Simulation summary

r²SCAN predicts that a (010)-oriented wurtzite-derived Mg2N3Sb surface (No. 36) has a surface energy σ of 1.53 J/m2.
RPBE predicts that a (010)-oriented AlBMo MAB phase surface (No. 63) has an O adsorption energy (RPBE) of -1.40 eV.
r²SCAN gives Ta11Al4 (P2/m) an E_form of -0.22 eV/atom.
HSE06 predicts that AlAs8In7 (No. 216) has a theoretical energy gap of 0.70 eV.